With derived from a calculation of masses (PBEsol's bands fitted to HSE06's, without spin-orbit coupling), we obtain for zirconium trisulfide (ZrS3) (P21/m) a HSE06 limited electron DOS mass of 0.86 m0.

Calculations on Ca3PCl3 (Pm-3m) with derived from a calculation of masses (PBEsol's bands fitted to HSE06's, without spin-orbit coupling) yield a HSE06 limited electron DOS mass of 1.26 m0.

With derived from a calculation of masses (PBEsol's bands fitted to HSE06's, with spin-orbit coupling), we obtain for MgAl3Te4I (R3m) (carriers: electrons) a HSE06 limited electron DOS mass of 1.52 m0.

With derived from a calculation of masses (PBEsol's bands fitted to HSE06's, with spin-orbit coupling), we obtain for AlMgTe2I (P3m1) a HSE06 limited electron DOS mass of 0.35 m0.